First-principles data

PBEsol gives NdScO₃ perovskite (stress-free Pnma structure, pseudocubic axes a ≤ b ≤ c, single domain, 0 K, constant strain) a static relative permittivity along the a axis of 25.4, an ε_b(0) of 25.1 and a static dielectric constant along c of 25.1.
PBEsol predicts that SnO₂ in its rutile form (stress-free, space group P42/mnm, the ideal rutile cell's axes a ≤ b, single domain at 0 K and fixed strain) (remark: the same calculation in r2SCAN+rVV10 missed its lab check; the gap is narrow, which makes responses unsure) has a static relative permittivity along the a axis of 13.5, an ε_b(0) of 13.5 and a static dielectric constant along c of 10.4.